Simulation summary

| Crystal | Symmetry | System | Method | Result |
|---|---|---|---|---|
| La2Sc4As2S | Cm | - | DFT (PBEsol) | N(E) within ~0.4 eV of E_F 0.980 states/eV per atom; Voigt–Reuss–Hill shear modulus 33.08 GPa; modulus of elasticity (Hill average) 84.08 GPa; highest Gamma-point phonon wavenumber of the calculated cell 349.8 cm⁻¹; excess enthalpy over a mechanical mixture of C2/m Sc6As2S and C2/m La6As2S 76.87 meV/atom; Poisson's ratio ν_H in the Hill approximation 0.271 |
| tetragonal CdBeSe2 | I-42d | Mg on the Be site (Mg(Be)), substituted fraction x = 1/8 | DFT (PBEsol) | substitution energy E_sub -0.67 eV |